According to DFT (LDA), monoclinic LaYSe$_4$ [C2/m, #12] (remark: doubtful: it includes the strain energy of another functional's geometry) has an enthalpy of mixing ΔH$_{mix}$ from the C2/m end members LaSe$_2$ and YSe$_2$ of 24.14 meV per atom.